{"compound": "aqueous Ge-O scission with HF₂⁻ as the etching species (GeCl₂(OH)-OGeH₃ cluster for GeO₂)", "system": "explicit solvation by 3 further H2O, 1 mol dm⁻³ etchant, by an associative mechanism", "method": "LC-ωPBE-D3(BJ)/SMD//B3LYP-D4", "remark": "this method missed its lab check", "ΔG(separated reactants → product complex) at 25 °C [kJ/mol]": 4.5}